We ran r2SCAN meta-GGA on Nb₂SiO₅ [P6₃/mmc, no. 194] and found that its mass density is 5.61 g/cm3, its formation energy ΔEcp relative to the most competing phases is 351 meV atom⁻¹, its cohesive energy per atom is 6.37 eV/atom and its D(EF) is 0.04 per eV per atom.

We ran r2SCAN meta-GGA on Tl₂Cd₃Te₄ [P4̄m2, no. 115] and found that its high-frequency dielectric constant ε∞ (r2SCAN) is 9.55.

We ran r2SCAN+rVV10 on Ge₂SiS₆ [C2/c, no. 15] and found that its mass density is 2.78 g/cm3 and its cohesive energy per atom is 4.00 eV/atom.

When Sr₂Zn₂SiN₄ [Pnma, no. 62] is calculated with r2SCAN meta-GGA, the calculated min. direct gap is 2.22 eV.

When V₃Ni₂₀B₆ [Fm3̄m, no. 225] is calculated with r2SCAN meta-GGA, the mass density is 8.31 g/cm3, the formation energy ΔEcp relative to the most competing phases is -13 meV atom⁻¹, the cohesive energy per atom is 5.28 eV/atom and the D(EF) is 0.72 per eV per atom.

When MgSn₂VO₆ [R3, no. 146] (start: HSE06) is calculated with spin-polarised G₀W₀@HSE06, the HSE06+G0W0 offset of the lowest empty d level above the conduction band minimum is 4.17 eV.

We ran r2SCAN+rVV10 on the (11-20) surface of Na3SbTeSe3 [R3m] and found that its ionization energy is 4.2 eV.

When Li₂MgIn₂VO₆ [C2/m, no. 12] is calculated with r2SCAN+U, the ΔEf is -2.2 eV/atom.

We ran r2SCAN+rVV10 on AuNbSbTe₄ [P3, no. 143] and found that its mass density is 7.53 g/cm3, its formation energy ΔEcp relative to the most competing phases is 99 meV atom⁻¹, its cohesive energy per atom is 3.55 eV/atom and its D(EF) is 0.48 per eV per atom.

When MgFe₂Ni₃Sb₃ [Imm2, no. 44] is calculated with r2SCAN meta-GGA, the energy lowering from the most stable collinear to a non-collinear spin structure is 3.8 meV per magnetic atom, the stabilisation energy of non-collinear magnetic order at fixed crystal structure is 0.0 meV per magnetic atom, the stabilisation energy of non-coplanar magnetic order with respect to the lowest-energy planar or collinear order is 0.0 meV per magnetic atom, the E(trial's own order) − E(lowest order found, collinear or not) is 3.8 meV per magnetic atom, the angle between the closest noncollinear magnetic moments is 78 ° and the resultant moment per magnetic site with spin orientations relaxed is 1.65 μB.

When MgAl₂Se₄ [R3̄m, no. 166] is calculated with r2SCAN+rVV10, the mass density is 3.91 g/cm3 and the cohesive energy per atom is 4.00 eV/atom.

We ran r2SCAN meta-GGA on Pt₂TiGe [Pmm2, no. 25] and found that its ΔEf is -0.7 eV/atom.

When chromium thiophosphate [C2/m, no. 12] is calculated with r2SCAN+rVV10, the mass density is 2.89 g/cm3, the formation energy ΔEcp relative to the most competing phases is -61 meV atom⁻¹ and the cohesive energy per atom is 3.89 eV/atom. Experiment gives CrPS4 (C2) a density of 2.88 g/cm³ (directly measured density).

When HfCrSn2 [Pmma] is calculated with r2SCAN meta-GGA, the maximum magnetic moment on an individual atom is 2.62 μB, the saturation magnetisation μ_0M_s is 0.00 T, the absolute spin polarisation at the Fermi level is 0.00 % and the energy gain of the FM state over the most stable alternative spin configuration is -253 meV per magnetic atom.

When CaB2C2 [I4/mcm] is calculated with diffusion Monte Carlo on cohesion (with LDA's fixed nodes, against r2SCAN+rVV10), the diffusion Monte Carlo correction to the cohesive energy is -0.25 eV/atom.

When BiSbSe₄ [C2/m, no. 12] is calculated with r2SCAN+rVV10, the ΔEf is -0.3 eV/atom.

When YGa₃O₆ [Pbca, no. 61] is calculated with r2SCAN meta-GGA, the magnetic moment per atom is 0.0 Bohr magnetons per atom.

We ran r2SCAN+rVV10 on AgHf2Se4 [P2/m] and found that its mass density is 7.98 g/cm3, its formation energy ΔEcp relative to the most competing phases is 116 meV atom⁻¹, its cohesive energy per atom is 5.12 eV/atom and its D(EF) is 0.34 per eV per atom.

When MgHgSe2 [I-42d] is calculated with HSE06 hybrid DFT, the calculated min. direct gap is 1.69 eV.

We ran r2SCAN meta-GGA on HfTiN [Cmmm, no. 65] and found that its ΔEf is -1.4 eV/atom.

We ran LAK on RuSbO₄ [I4₁md, no. 109] and found that its volume per atom is 12 Å³/atom.

We ran r2SCAN meta-GGA on a Sc₆Ni₈Rh₈Si₇(100) slab [Fm3̄m, no. 225] (no spin) and found that its surface energy σ is 2.2 J m-2.

We ran PBEsol+DMFT at 600 K with a fixed double counting on iron ditelluride [Pa3̄, no. 205] (double counting: fixed, bands: pbesol, kelvin: 600) and found that its percentage of magnetic-ion-derived states at the poorer edge of the DMFT gap Eg, reported as 0 if Eg is zero or set by a wide band is 0.00 %.

When chalcopyrite magnesium silicon arsenide [I4̄2d, no. 122] (light: lamp, lifetime: 1, gap: HSE06, bands: semilocal) is calculated with AMSET (on r2SCAN's bands), the electron mobility μn in the solar cell is 383.5 cm² V⁻¹ s⁻¹ and the hole mobility μp in the solar cell is 305.0 cm² V⁻¹ s⁻¹.

When ZrSi₃ [Pmma, no. 51] (no spin) is calculated with r2SCAN meta-GGA, the ΔEf is -0.5 eV/atom.

When Ti₃Nb₂Mn₆Zn [P1̄, no. 2] is calculated with r2SCAN meta-GGA, the bulk modulus B0 is 100 GPa.

We ran r2SCAN+U on Cd₅Fe₁₈O₃₂ [R3m, no. 160] and found that its calculated band gap Eg is 1.6 eV.

When GeTcS₃ [P2₁/c, no. 14] is calculated with vdW-DF-cx, the ΔEf is -0.5 eV/atom.

When NbMoO₂ [Pm, no. 6] is calculated with r2SCAN meta-GGA (remark: the magnetic order is undecided), the magnetic moment per atom is 0.2 Bohr magnetons per atom.

We ran r2SCAN meta-GGA on the (100) surface of MgRu2O6 [P42/mnm] and found that its surface energy σ is 1.2 J m-2.

We ran r2SCAN+U on SrLaFeMoO6 [P21/m] and found that its volume per atom is 13 Å³/atom.

When FeScGeSe₅ [Cmce, no. 64] is calculated with r2SCAN+rVV10, the volume per atom is 26 Å³/atom.